First-principles data

According to PBE0-D3(BJ), the gas-phase reaction Mo(NMe2)6 → MoH(NMe2)5 + MeN=CH2 (remark: not checked against measurements) has an enthalpy change of the reaction at 298 K of 175.5 kJ mol⁻¹ and a reaction entropy at 298 K and 1 bar of 230 J/(mol K). At the ωB97M-V//PBE0-D3(BJ) level, the gas-phase reaction TaCl4(O2CH) → TaHCl4 + CO2 (remark: not checked against measurements) shows an enthalpy change of the reaction at 298 K of 119.6 kJ mol⁻¹, a reaction free energy at 298 K and 1 bar of 72 kJ mol⁻¹, a reaction free energy at 500 K and 1 bar of 39 kJ mol⁻¹ and a reaction free energy at 700 K and 1 bar of 7 kJ mol⁻¹.